Formula  Symmetry  Method  Result
FeTaSe$_3$  P2$_1$/m, no. 11  r2SCAN+rVV10  mean Bader charge (Fe) 0.57 e; mean Bader charge (Ta) 1.71 e; mean Bader charge (Se) -0.76 e
RbGe$_2$SiP$_3$  Pmc2$_1$, no. 26  r2SCAN+rVV10  mean Bader charge (Rb) 0.79 e; mean Bader charge (Ge) 0.44 e; mean Bader charge (Si) 1.35 e; mean Bader charge (P) -1.01 e
C14H20N2NiO8S2  P-1  r2SCAN+rVV10  mean Bader charge (N) -1.33 e; mean Bader charge (H) 0.31 e; mean Bader charge (Ni) 1.33 e; mean Bader charge (C) 0.35 e; mean Bader charge (O) -1.26 e; mean Bader charge (S) 0.16 e
YSc$_2$Fe  P4/mmm, no. 123  r2SCAN  mean Bader charge (Sc) 1.11 e; mean Bader charge (Fe) -2.02 e
La$_2$ZnSe$_4$  P2$_1$/m, no. 11  r2SCAN+rVV10  mean Bader charge (La) 1.87 e; mean Bader charge (Zn) 0.74 e; mean Bader charge (Se) -1.12 e
YbTiSbO$_6$  P312, no. 149  r2SCAN  mean Bader charge (Yb) 2.28 e; mean Bader charge (Ti) 2.36 e; mean Bader charge (Sb) 3.08 e; mean Bader charge (O) -1.29 e
YMg$_3$Ni$_7$Rh  R3m, no. 160  r2SCAN  mean Bader charge (Y) 1.58 e; mean Bader charge (Mg) 1.58 e; mean Bader charge (Ni) -0.72 e; mean Bader charge (Rh) -1.32 e
Ca3PbBr6Cl2  C2/m  r2SCAN+rVV10  mean Bader charge (Ca) 1.59 e; mean Bader charge (Pb) 1.19 e; mean Bader charge (Br) -0.72 e; mean Bader charge (Cl) -0.82 e
Rb$_2$NiCl$_7$  C2/c, no. 15  r2SCAN+U+rVV10  mean Bader charge (Rb) 0.88 e; mean Bader charge (Ni) 1.15 e; mean Bader charge (Cl) -0.42 e
Zr$_4$TiSiSb$_2$  I4/mcm, no. 140  r2SCAN  mean Bader charge (Zr) 1.07 e; mean Bader charge (Ti) 0.88 e; mean Bader charge (Si) -1.67 e; mean Bader charge (Sb) -1.75 e
ZnScInO$_4$  Imma, no. 74  r2SCAN  mean Bader charge (Zn) 1.34 e; mean Bader charge (Sc) 2.09 e; mean Bader charge (In) 1.91 e; mean Bader charge (O) -1.34 e
MoCoPt$_6$  C2/m, no. 12  r2SCAN  mean Bader charge (Mo) 1.31 e; mean Bader charge (Co) 0.73 e; mean Bader charge (Pt) -0.34 e